Calculated properties

r²SCAN+U+rVV10 gives K₂NaCu₂Br₆ [C2/m, #12] a Cu 3d PDOS at E_F (states/eV/Cu atom) of 0.67 and a Br 4p PDOS at E_F (states/eV/Br atom) of 0.24.
r²SCAN+rVV10 gives C6H18Cl4P2Si [P21/c] a m_h* (2° from a) of 30 m₀.